DFT results

crystal	symmetry	system	method	result
cubic CuPbSc	F-43m	-	GGA-PBEsol	bulk modulus 85 GPa
cubic barium aluminum niobate	Fm-3m	on the lattice of Ba2AlBiO6	HSE	lowest optical phonon at the zone centre (negative if imaginary) 124.1 cm⁻¹
hexagonal B6YZr2	P6/mmm	-	MACE-MPA-0 (machine-learned potential)	shear modulus (Hill average) 193.0 GPa; Young's modulus (Hill average) 452.8 GPa; elastic constant C11 486.4 GPa; elastic constant C12 66.16 GPa; elastic constant C13 133.9 GPa; elastic constant C33 437.6 GPa
orthorhombic AuCuInPd	Pmmm	-	WC	density of states within about 0.2 eV of the Fermi level 0.395 states/eV per atom; mean Fermi velocity 7.253 10⁵ m/s
hexagonal Al2YZn3	P6/mmm	-	PET-OMat-S (machine-learned potential)	lowest optical phonon at the zone centre (negative if imaginary) 39.09 cm⁻¹
cubic Co4HfV3	Im-3m	-	HSE	computed band gap 0.00 eV
rhombohedral O6ScSr2Ta	R-3	-	SevenNet-0+D3(BJ) (machine-learned potential)	lowest optical phonon at the zone centre (negative if imaginary) -26.95 cm⁻¹
fluorite-type PtSn2	Fm-3m	-	rev-vdW-DF2	lowest optical phonon at the zone centre (negative if imaginary) 119.7 cm⁻¹